Q: What does r²SCAN give for HfNbSi6Ti(110) surface (No. 44) (film thickness 6.9 Å)?
A: The γ_surf is 1.56 J m-2.

Task: estimate the MACE-MPA-0 (machine-learned potential) result for the (110) surface of LaScPd2 (P4/mmm) (9.5 Å film).
Answer: γ_surf 0.71 J m-2